Simulation summary

- hydroxylated monoclinic HfO2(-111), with 2.3 terminal OH and 2.3 bridging OH per nm², C atom (in C5H5Co; bonded to H, 2 C and Co; one of 5 alike) of the adsorbed product of the step O-H* + CoCp2 → O-Co(C5H5)* + CpH, coverage 0.76 per nm²: PBEsol ΔSCF on r2SCAN+rVV10 geometries (remark: not checked against measurements; the product may have lower forms; less sure, as electrons probably drifted into a level that the hole pulls down; functionals disagree widely) C 1s binding energy shift relative to C bonded to 4 H in gas-phase CH<sub>4</sub> 1.62 eV